Simulation summary

crystal & symmetry & theory & result \\
\hline
Ca1 Co1 Hf2 N4 & Cmcm & DFT-r2SCAN & E above hull 53 meV atom⁻¹; E$_{coh}$ per atom 6.25 eV atom⁻¹; crystal density 8.71 g/cm3; DFT+SOC formation energy -1.407 eV atom⁻¹ \\
GaGdGe$_{2}$O$_{7}$ & P2$_{1}$/c & DFT-r2SCAN & E above hull 2 meV atom⁻¹; E$_{coh}$ per atom 5.50 eV atom⁻¹; crystal density 6.02 g/cm3 \\